DFT results

At the Boltzmann equation in r2SCAN level, Ga<sub>2</sub>Sr<sub>2</sub>O<sub>5</sub> (Pbca) shows a ratio of coherence conductivity κ<sub>c</sub> to total lattice thermal conductivity κ<sub>L</sub> at room temperature (BTE with the r2SCAN functional) of 24.04 % and a mean relative phonon linewidth at room temperature (BTE, r2SCAN) of 3.12 %.